DFT results

crystal & symmetry & system & functional & remark & shortest Ni–Ni distance [Å] \\
\hline
Rh5NiMg5P & C2/m & intermediate pair & r2SCAN & - & 3.482 \\
W4NiIr5Co6 & P1 & close pair & r2SCAN & - & 2.607 \\
La4Pt2Pd6Al7Ni & P-42m & far pair & r2SCAN & - & 6.183 \\
NiAl8Fe3Zr6 & P-1 & well-separated dopants & r2SCAN & not the ground state & 5.114 \\
NiIn7Se8 & Cm & well-separated dopants & r2SCAN+rVV10 & - & 5.377 \\
Ga2Pd9NiMn2 & Cmmm & intermediate pair & r2SCAN & - & 4.037 \\
NiGa7Co8 & I4/mmm & two solute atoms near each other & r2SCAN & - & 2.877 \\
Al2NiCo7Sc2 & P21 & intermediate pair & r2SCAN & - & 4.075 \\
PtCo2Ni2Fe11 & P4/mmm & intermediate pair & PBEsol & - & 4.013 \\
NiAl5Ca4O13 & P-42c & intermediate pair & HSE06 & - & 4.406 \\